crystal  case  method  remark  result
V_O in a-In-Ga-Zn-O (In:Ga:Zn = 3:1:2)  independent structural model 5 with 168 atoms  HSE06 (relaxed in HSE06) + transition-state theory with r2SCAN prefactors  a learned potential made the glass; not checked against measurements; the highest saddle's energy is only estimated  diffusion activation energy of the defect (charge state +2, 100–400 °C) 1.06 eV; Arrhenius pre-exponential of the diffusivity as log10(D0 in cm²/s), q = +2, T = 100–400 °C -1.2
reaction Ru(C6H6)(chd)* → Ru(chd)* + C6H6* on Ru(0001) precovered with 7.5 CO per nm²  1.59 nm² cell, chd: 1,3-cyclohexadiene  rev-vdW-DF2  this method missed its lab check on clean surfaces' barriers; the path may rise further; any barrier to entering the layer is left out; only an estimate, as no saddle converged  transition-state level on the energy profile, with the gas-phase reactant as zero -1.12 eV
a-InGaZnO (In:Ga:Zn = 1:1:4)  In atom (bonded to 5 O; to 6 O without the defect; 3.01 Å from the defect) at an O vacancy holding one H (charge +1; as H on metal; the missing O was bonded to 2 In and 2 Zn; nearest metals In at 1.9 Å, Zn at 2.0 Å, Zn at 2.2 Å, In at 3.0 Å and Ga at 3.0 Å)  DFT (r2SCAN)  such values missed their lab check, which had only other elements; a learned potential made the glass  ¹¹⁵In nuclear quadrupole coupling constant (C_Q) 214 MHz; quadrupolar asymmetry parameter ηQ 0.62
a-InGaZnO (In:Ga:Zn = 3:2:1)  O atom (bonded to 1 In and 2 Ga; 3.16 Å from the defect) at interstitial H (charge +1; as a hydroxyl; nearest metals Ga at 2.4 Å, Zn at 2.5 Å, Ga at 2.8 Å, Zn at 2.9 Å and Ga at 3.1 Å)  DFT (r2SCAN)  not checked against measurements; a learned potential made the glass; without the cell's charged background, about 0.2 eV higher per unit of positive charge; with the core hole its sign may differ  initial-state chemical shift of the O 1s binding energy from its mean in the defect-free film 0.15 eV; initial-state O 1s core-level binding energy shift relative to the same atom in the defect-free structure 0.26 eV
monoclinic hafnium(IV) oxide  defect pair of Ta on the Hf site and N on the O site (Ta_Hf–N_O), O site with 4 Hf ligands, mean bond length 2.20 Å, net spin moment 1 μB when the charge is -1 and 2 μB when it is -2  DD-r2SCAN  the pair isn't bound at some charges; the host also self-traps holes; such values missed their lab check  Eem for hole capture at q = -2 (vertical, if radiative) 5.13 eV
a-InGaZnO (In:Ga:Zn = 2:3:1)  O atom (bonded to 1 In and 2 Ga; 3.07 Å from the defect) at an O vacancy (charge +2; the missing O was bonded to 2 Ga and 1 Zn; nearest metals Zn at 2.2 Å, In at 2.5 Å, Ga at 2.7 Å, Ga at 3.0 Å and Zn at 3.2 Å)  DFT (r2SCAN)  such values missed their lab check; a learned potential made the glass  nuclear quadrupole coupling constant C_Q of ¹⁷O 5.97 MHz; quadrupolar asymmetry parameter ηQ 0.69
α-cristobalite SiO2(101) surface with a single-silanol density of 4.9 nm⁻²  reaction O-InEt2* + O3 → O-InEt(OOOEt)* (oxidant's insertion; following O-H* + InEt3 → O-InEt2* + C2H6; the grafted In is bonded to one O and one OH of the surface), 1.63 nm² surface cell  HSE06-D3(BJ)//r2SCAN+rVV10  not checked against measurements; an electron probably moves on adsorption; the surface has already gained unpaired spins  ΔE_ads before reaction (negative if bound) -0.94 eV
A-type lanthanum sesquioxide  Mn on the La site (Mn_La), charge +1, spin 3/2, about Cs symmetry, nucleus: O with 1 Mn at 1.79 Å and 3 La at 2.55 to 2.70 Å, 1.79 Å from the atom with the most spin, mean of 2 alike  r2SCAN on HSE06 geometries  this charge is never the stable one; in a test radical the isotropic part was over 25% off the all-electron value  a_iso(¹⁷O) -7.29 MHz; ¹⁷O anisotropic HFCC A_aniso (A∥ = A_iso + 2A_aniso) 6.36 MHz
4H-carborundum  defect pair of vanadium on the Si site and antisite Si on the C sublattice, 4H polytype, charge +1, on the C site with 4 Si at 1.89 Å and the Si site with 4 C at 1.88 to 1.89 Å, atom: V with 4 C at 1.91 to 2.37 Å and 4 Si at 2.29 to 2.63 Å, part of the defect  r2SCAN ΔSCF  such values missed their lab check, which had only other elements; less sure, as charge may have moved towards the hole  core-level V 2p binding-energy shift relative to vanadium (V, not a vacancy) on Si's site at charge +1 -0.86 eV; final-state relaxation contribution to the V 2p CLS, referenced to V (vanadium, not a vacancy) on a Si site in charge state +1 -0.09 eV
TS2 for aqueous cleavage of the Si-Si bond of SiH(SiH3)2-SiH3 (silicon cluster model) by OH⁻  1 further explicit water, etchant at 1 mol/L, associative path; at this point: Si-Si breaks  B3LYP-D4/C-PCM  -  d(Si–Si) for the bond to the leaving group 2.714 angstrom; modulus of the imaginary frequency ωi 112 cm^-1
amorphous InGaZnO4  reaction Zn-O + H2S → Zn-SH + H-O of one molecule with one Zn-O bond, at one 1.97 Å bond picked for a low transition state and for a low product, with the attacked Zn bonded to 4 O, and the leaving O to 2 Zn and 2 In at angles of 84°, 113° and 166° to the bond  rev-vdW-DF2 on r2SCAN+rVV10 geometries  barely checked against measurements; a learned potential made the glass; other bonds change too; probably about 0.2 eV too low, to judge by coupled cluster on molecules; the search is unsure in glasses with a metal; the attacked bond doesn't fully break  transition-state energy relative to the gas-phase molecule and pristine glass 1.36 eV
amorphous In-Ga-Zn oxide (In:Ga:Zn = 1:2:1)  O atom (bonded to 2 In and 1 Ga; 2.83 Å from the defect) at an O vacancy holding one H (charge -1; as H on metal; the missing O was bonded to 1 In and 2 Ga; nearest metals Ga at 1.7 Å, Ga at 2.1 Å, Ga at 2.5 Å, In at 3.2 Å and In at 3.4 Å)  DFT (r2SCAN)  such values missed their lab check; a learned potential made the glass; metals trap two of the electrons, and in HSE06 such forms are almost never as stable as charge +1; includes a lasting rearrangement of the glass  nuclear quadrupole coupling constant C_Q of ¹⁷O 5.65 MHz; quadrupolar asymmetry parameter ηQ 0.53